First-principles data

r2SCAN+rVV10 gives Co2Sc2Se5 in C2/m a net spin moment of 0.00 μB per atom.
PBEsol gives KCo2N2 in I4/mcm a net spin moment of 0.00 μB per atom.
r2SCAN+rVV10 predicts that AgGa4P3Se2 in C2 has a net spin moment of 0.00 μB per atom.
r2SCAN predicts that NiCoMnO5(OH) in Pmn2_1 has a net spin moment of 0.00 μB per atom.